r2SCAN+rVV10 gives ordered Ca4Mg0.5Cd1.5As2Te3 (No. 164) a mean atomic volume of 28.1 Å3/atom.
r2SCAN+U gives Ni13Ir2O16 (No. 166) a density of 7.79 g cm⁻³ and an E_compound − E_competing phases of 100 meV atom⁻¹.
r²SCAN gives YAgSn (No. 216) an average vacancy-set energy of 1.77 eV.
MS2 predicts that LaIn3 (No. 221) has a mean atomic volume of 26.2 Å3/atom.
r²SCAN gives BaAl2HfO6 (C2/c) a formation energy from the elements of -3.47 eV atom⁻¹.
r²SCAN predicts that Hf5BN3 (Cm) has a formation energy from the elements of -1.48 eV atom⁻¹.
r²SCAN gives the (0001) surface of KNb3Mo2O14 (R-3m) a γ_surf of 0.09 J/m².
r²SCAN predicts that KBaFe3Co3 (Amm2) has a net spin moment of 0.00 μ_B/atom.
r2SCAN+rVV10 predicts that Ca2Mg2RuO2 (I4/mmm) has a net spin moment of 0.00 μ_B/atom.
r²SCAN gives Ac2InO2 (I4/mmm) a density of 7.59 g cm⁻³, an E_compound − E_competing phases of -5 meV atom⁻¹ and a cohesion energy of 5.64 eV atom⁻¹.
r²SCAN predicts that the (11-20) facet of WMo2C2O2 (No. 166) has a γ_surf of 3.20 J/m².
r²SCAN predicts that the (100) surface of CaCeV2O8 (I-4m2) has an ionization potential (IP) of 7.58 eV.
an optimally tuned hybrid with spin-orbit coupling predicts that ZnTeO4 (No. 14) has a computed E_gap of 3.20 eV.
mBJ gives Ca3TeSe2 (No. 71) a computed TB-mBJ direct–fundamental bandgap difference ΔEg of 0.44 eV.
r²SCAN gives Ta7C8 (No. 225) (NM calculation) a formation energy from the elements of -0.44 eV atom⁻¹.
r²SCAN gives Y5TaN6 (No. 12) a shear modulus μ of 142 GPa and a Young modulus of 343 GPa.